Calculations on Mn substituting for Cu in MgCu2SiS4 (space group Pmn21) (1 in 8) with HSE06 hybrid DFT yield a calculated largest energy gap near the Fermi level of 2.156 eV, a calculated highest occupied to lowest unoccupied eigenvalue gap of 0.562 eV, a net μ_spin per cell of 4 μ_B and a largest single-site spin moment (m_max) of 3.770 μ_B. Measurements on undoped MgCu2SiS4 (orthorhombic, Pmn21) find a band gap of 3.2 eV.
Calculations on a Fe dopant on a Co site (Fe_Co) in hexagonal HCoOCl (space group P6₃mc) (25% Fe) with HSE06 hybrid DFT (remark: doubtful: the run may have ended in a false, metastable or unconverged electronic or spin state) yield a calculated largest energy gap near the Fermi level of 2.213 eV and a calculated highest occupied to lowest unoccupied eigenvalue gap of 0.000 eV.